At the LAK ΔSCF on r²SCAN geometries level, a Zn atom (neighbours O at 1.94, 2.00 and 2.00 Å; H at 1.61 Å; nearest metal Ga at 2.81 Å; 1.61 Å from the defect) at an O vacancy holding one H (charge -1; as H on metal; the missing O was bonded to 1 In, 1 Ga and 1 Zn; nearest metals In at 1.6 Å, Ga at 1.7 Å, Zn at 2.5 Å, Zn at 2.7 Å and Ga at 3.7 Å) in InGaZnO$_4$ in the amorphous phase (remark: not checked against measurements; a learned potential made the glass; metals trap two of the electrons, and in HSE06 such forms are almost never as stable as charge +1; without the cell's charged background, about 0.2 eV higher per unit of positive charge) shows a core-level Zn 2p binding-energy shift (relative to its element's mean in the defect-free film) of 0.24 eV.